Simulation summary

With CAM-B3LYP, we obtain for O8 Sc1 V2 Y1 in No. 119 (remark: doubtful: it includes the strain energy of another functional's geometry) an alloy formation enthalpy from the I41/amd parent compounds YVO4 and ScVO4 of 16.80 meV/atom.